Computed values

Ba3AlS4Br (Pnma, no. 62) | r2SCAN+rVV10 | bulk modulus 45 GPa
ordered Ba0.5Ca0.5MgSn (P-3m1, no. 164) | DFT (r2SCAN) | nearest-neighbour Mg–Sn distance 2.91 Å | nearest-neighbour Ca–Mg distance 3.23 Å | nearest-neighbour Ba–Sn distance 3.72 Å
DyOs2Si2 (I4/mmm, no. 139) | DFT (r2SCAN) | perceptual lightness L* 67 | CIELAB a* 2 | b* 1 | CIELAB chroma C* 2
Zr3Sb5 (P-4n2, no. 118) | DFT (r2SCAN) | nearest-neighbour Zr–Sb distance 2.84 Å
manganomanganic oxide (I41/a, no. 88) | r2SCAN+U shifted to the HSE06 gap | ordinary index no at 589 nm (E ⊥ c) 2.26 | refractive index at 589 nm for light polarized along c 2.43; vs experimental value: Mn3O4 (hausmannite): refractive index 2.15 (at 671 nm, along c, Li light); Mn3O4 (hausmannite, I41/amd): refractive index 2.45 (at 671 nm, in the basal plane, natural, Batesville sample)
RaFe2Se4 (I4/m, no. 87) | r2SCAN+rVV10 | V/N 25.9 Å³ per atom
Pd7SbP2 (I4/mmm, no. 139) | DFT (r2SCAN) | bandwidth of hyperbolic dispersion 0.00 eV | average imaginary part of the interband relative permittivity (800–2500 nm) 40
Bi8S3 (R-3m) | r2SCAN+rVV10 | Bi 6s electron count per atom (filled states) 1.9 | centroid of the occupied Bi 6s PDOS (EF = 0) -10.86 eV | Bi 6p electron count per atom (filled states) 2.9 | centroid of the occupied Bi 6p PDOS (EF = 0) -2.92 eV | S 3p electron count per atom (filled states) 4.6 | centroid of the occupied S 3p PDOS (EF = 0) -3.62 eV
6H-Ba3CoSb2O9 | r2SCAN+U | absolute value of eQV_zz/h at the antimony nucleus 21.1 MHz | highest Sb NQR frequency 6.31 MHz
C4H4Br2O2 (Pbca, no. 61) | r2SCAN+rVV10 | electron density-of-states effective mass 2.4 mₑ | 300 K effective density of conduction-band states NC 9.2e+19 per cm³ | gap to the next-higher conduction band 0.00 eV | hole mass 5.6 mₑ | valence-band density-of-states effective mass 4.3 mₑ | NV (300 K) 2.2e+20 per cm³
Ca4Mn2Al2O11 (Fmmm, no. 69) | r2SCAN+U | electron effective mass me* along the a direction 0.33 mₑ | electron effective mass me* along the b direction 0.49 mₑ
Ba6AuP3 (P21/m) | r2SCAN+rVV10 | average electron effective mass 0.84 mₑ
K3AcU2Te6 (C2/m) | r2SCAN+rVV10 | electron density-of-states effective mass 0.69 mₑ | 300 K effective density of conduction-band states NC 1.4e+19 per cm³ | energy distance to the next-lowest conduction band with the same spin orientation 0.22 eV | opposite-spin CB edge relative to the overall CB minimum 0.30 eV | hole mass 8.7 mₑ | valence-band density-of-states effective mass 10 mₑ
TiNbVZn (P4mm, no. 99) | DFT (r2SCAN) | average imaginary part of the interband relative permittivity (800–2500 nm) 45
Co4Cu (I4/m, no. 87) | DFT (r2SCAN) | calculated band gap 0.00 eV
BaAu4 (I4/mmm) | DFT (r2SCAN) | partial DOS of Ba 5d states at EF per eV and Ba atom 0.19 | partial DOS of Au 5d states at EF per eV and Au atom 0.042